Simulation summary

CsPbI2Cl [P4/mmm] by PBE+D3(BJ) (remark: doubtful: the cell and its end members may not have kept one structure) -> formation energy referenced to the Pm-3m phases of CsPbCl3 and CsPbI3 6.703 meV atom⁻¹